Simulation summary

Formula & Symmetry & Case & Theory & Remark & Result \\
\hline
the gas-phase ion-pair formation e⁻ + MoMeCl2 → MoMeCl⁺ + Cl⁻ + e⁻ & - & - & B2GP-PLYP-D3(BJ)//ωB97X-D3(BJ) & not checked against measurements & reaction threshold energy from thermochemistry at 0 K 8.61 eV \\
benzaldehyde adsorbed on hydroxylated α-Al2O3(0001), with 15.3 bridging OH per nm² & - & coverage 0.73 per nm², intact & r²SCAN+rVV10 & - & shortest donor-H-to-acceptor distance in O-H···O hydrogen bonds from the surface 1.93 angstrom; largest change in C-O bond length on adsorption 0.011 angstrom \\
Mo self-diffusion along the coincidence interface of Mo(110) with Ru(0001) & - & 15:16 surface unit cells, twist angle 24.7°, in-plane strain in Ru of 3% and 0.9% & DFT (r2SCAN) & this method missed its lab check; an idealized interface & diffusion activation energy along [-111], including any defect formation 3.31 eV; diffusion activation energy along [1-12], including any defect formation 3.31 eV \\
reaction H2O* + O* → 2 OH* on Ni-terminated δ-Ni2Si(100) (axes b < a < c) & - & - & harmonic transition-state theory on rev-vdW-DF2 & this method missed its lab check on barriers & 200 °C forward rate constant per site at unit coverages, log10(k/s⁻¹) 8.8; 300 °C forward rate constant per site at unit coverages, log10(k/s⁻¹) 9.2; 400 °C forward rate constant per site at unit coverages, log10(k/s⁻¹) 9.5; log10(k$_{rev}$/s⁻¹) at 300 °C, per site at unit coverages 7.1 \\
Pb-substituted Ruddlesden-Popper Sr$_3$Ti$_2$O$_7$ (1 Pb on Sr sites per 2 f.u.) & - & stress-free, space group P1, the ideal Ruddlesden-Popper cell's axes a ≤ b & DFT-LDA & the same calculation in PBEsol on the r2SCAN+rVV10 structure missed its lab check & optical relative permittivity parallel to a 6.07; optical dielectric constant along the b axis 6.03; high-frequency dielectric constant along c 5.74 \\
gas-phase electron-impact dissociative ionization TaF$_5$ + e⁻ → F⁺ + TaF$_4$ + 2e⁻ & - & - & PBE0-D3(BJ)//ωB97X-D3(BJ) & not checked against measurements & reaction threshold energy from thermochemistry at 0 K 23.31 eV \\
Al segregant at the coincidence interface between Mo(110) and β-Si$_3$N$_4$(0001) & - & substituting on the most open Mo site, one solute atom per 1.05 nm², matched at 15:2 surface cells, rotated by 19.5°, Si$_3$N$_4$ strained by 3.6% and 1.5% & DFT (r2SCAN) & not checked against measurements; an idealized interface, with no sites tried inside the Si3N4 & solute segregation energy, referenced to a substitutional site in bulk Mo (negative values favour segregation) -0.30 eV \\
rutile GeO2 & P42/mnm & vacancy of Ge, charge -3, spin 1/2, about C1 symmetry, nucleus: Ge with 6 O at 1.74 to 1.97 Å, 1.91 Å from the atom with the most spin & hybrid DFT (HSE06) & - & germanium-73 quadrupole coupling constant (QCC) 36.5 MHz; EFG asymmetry parameter η 0.19; Voronoi spin population of the atom -0.008 electrons; s-projected spin magnetization within the atom's PAW sphere -0.004 electrons; p-orbital spin population in the atom's PAW sphere -0.008 electrons; d-orbital spin population in the atom's PAW sphere -0.001 electrons \\
O vacancy in amorphous In–Ga–O with a cation ratio In:Ga of 1:2 & - & average over sites & HISS & a learned potential made the glass; leaves out levels buried in the valence band, so may be too shallow; some of its traps are shallow in r2SCAN, and may ionise in a larger cell & position of the filled Kohn-Sham defect state relative to the CBM, q = 0 -2.34 eV \\
amorphous multicomponent oxide with In, Ga and Zn cations in a mole ratio of 10:1:1 & - & O atom (bonded to 4 In; 3.13 Å from the defect) at an O vacancy holding one H (charge +1; as H on metal; the missing O was bonded to 4 In; nearest metals In at 2.2 Å, In at 2.2 Å, In at 2.3 Å, In at 2.3 Å and In at 3.4 Å) & HSE06 on r²SCAN geometries & such values missed their lab check; a learned potential made the glass & NQCC C_Q for ¹⁷O -1.98 MHz \\
Pca2_1 ZrO$_2$ (101) slab in vacuum (8 cation layers) & - & polar c axis, +3% in-plane biaxial strain, unpassivated & LDA on r²SCAN+rVV10 geometries & not checked against measurements & E$_{bulk}$(parent crystal, same strain) − E$_{bulk}$(monoclinic P21/c, unstrained) 140.1 meV per cation \\
reaction Si(OH)$_3$(NH$_2$) + H$_2$SO$_4$ → NH$_3$ + Si(OH)$_3$(OS(O)$_2$(OH)) in water & - & in pure water, 1 M undissociated molecules, continuum solvation only & PBE0-D3(BJ)/SMD//B3LYP-D4 & checked against only a few measurements & G(products) − G(reactants) at 25 °C -27.9 kJ mol⁻¹ \\
the gas-phase reaction BiI → Bi + I & - & - & ωB97M(2)//PBE0-D3(BJ) & not checked against measurements; spin-orbit coupling is treated only roughly & BDE_298 196.7 kJ mol⁻¹ \\
AuBiPb$_2$Te$_2$S$_3$ & Pmmn & geometry optimized at the r²SCAN level, axis convention a < c < b & r²SCAN + Boltzmann transport with a constant mean free path & this method missed its lab check; without dispersion, so weakly bound layers or chains may lie too far apart; the bands' parts of the mean Hall coefficient nearly cancel, so unequal scattering could change even its sign; so anisotropic that a polycrystal's value can lie far from the mean; numerically unsure, as it hardly conducts in one direction & ordinary R$_H$ (B ∥ a, B → 0, 295 K) 3.46 ×10⁻¹⁰ m³/C; normal Hall coefficient at 295 K (low field along b, negative for n-type conduction) 17.4 ×10⁻¹⁰ m³/C; ordinary weak-field Hall coefficient at 295 K with the field along the c axis (negative for electron-like carriers) -22.4 ×10⁻¹⁰ m³/C; orientation-averaged normal Hall coefficient at 295 K (low field, negative for n-type conduction) -0.503 ×10⁻¹⁰ m³/C \\
initially bare Si(100), with buckled dimers (p(2×2)), after adsorbing 13.5 Br per nm² & - & removal of one surface atom as SiBr2(g), 1.18 nm² cell & rev-vdW-DF2//r²SCAN+rVV10 & not checked against measurements; a rebuilt layer, which a real surface needn't reach; an upper bound & energy cost of removal at the easiest site found, with any ligands abstracted from the surface 1.47 eV \\
dissociation of TaF$_5$(OH$_2$) into TaF$_4$(OH$_2$) and F in the gas phase & - & - & ωB97M-V//ωB97X-D3(BJ) & not checked against measurements & bond dissociation energy (BDE) at 0 K 6.22 eV \\